Calculated properties

| compound | system | method | isotropic hyperfine interaction with the oxygen-17 nucleus [MHz] | anisotropic ¹⁷O hyperfine coupling constant b (A∥ = a + 2b) [MHz] | ¹⁷O quadrupole coupling constant [MHz] | Voronoi spin population of the atom [electrons] |
|---|---|---|---|---|---|---|
| baddeleyite-type HfO$_{2}$ | nitrogen-nitrogen pair ($\mathrm{N_{O}}$–$\mathrm{N_{O}}$), charge +1, spin 1/2, on the O site with 3 Hf at a mean 2.08 Å and the O site with 3 Hf at a mean 2.08 Å, about C1 symmetry, nucleus: O with 3 Hf at 2.05 to 2.11 Å, 2.72 Å from the atom with the most spin | DD-PBE0 on HSE06 geometries | -6.56 | -3.37 | -0.86 | 0.019 |